{"compound": "Ge3As2Sb", "space_group": "C2/m", "system": "-1.5% biaxial strain in the (001) plane", "method": "PBEsol+D3", "remark": "doubtful: it relaxed to a cell whose proportions differ from the given one's by over 8%", "volume [Å³ per atom]": 23.3}